Computed values

SCAN run on RhMn (Pm-3m) finished: heat of formation = -0.41 eV/atom
LDA run on Mo4NbTa (F-43m, No. 216) (remark: doubtful: it includes the strain energy of another functional's geometry) finished: heat of formation = 0.12 eV/atom
GGA-PBEsol run on CdMnSe2 (R-3m, No. 166) finished: heat of formation = -0.36 eV/atom
SevenNet-0 (machine-learned potential) run on LaSrAlTiO6 (F-43m) finished: heat of formation = -3.25 eV/atom
GGA-PBEsol run on Cr3Te4 (C2/m, No. 12), FM finished: heat of formation = -0.10 eV/atom
LDA run on In5P2As2Sb (R3m) finished: heat of formation = -0.15 eV/atom
SevenNet-0 (machine-learned potential) run on Cu2HgSnS4 (I-42m) finished: heat of formation = -0.30 eV/atom
LDA run on Al3GaN2P2 (Pm, No. 6) (remark: doubtful: it includes the strain energy of another functional's geometry) finished: heat of formation = -0.83 eV/atom
LDA run on Al3As3In2N8 (Pm, No. 6) (remark: doubtful: it includes the strain energy of another functional's geometry) finished: heat of formation = -0.38 eV/atom
GGA-PBE run on Co2Fe2Ni7Pt (Pmm2, No. 25) finished: heat of formation = -0.06 eV/atom
PET-OMat-S (machine-learned potential) run on C2HfSi (P3m1, No. 156) finished: heat of formation = -0.08 eV/atom
rev-vdW-DF2 run on C2SiW (P3m1, No. 156), ordered, space group P3m1, 38% unlike pairs (remark: doubtful: it includes the strain energy of another functional's geometry) finished: heat of formation = 0.20 eV/atom